DFT results

[HSE06] α-Al2O3 [R-3c], Fe on Al's site, charge +1, 2 unpaired electrons: iron–oxygen separation for the 4th to 5th closest neighbouring oxygen atoms = 1.91 angstrom, Fe–O stretching force constant for the 4th to 5th nearest O atoms = 7.4 eV/Å², Fe–O distance (6th nearest O atom) = 1.91 angstrom, bond-stretching force constant k between Fe and its 6th closest O atom = 6.8 eV/Å²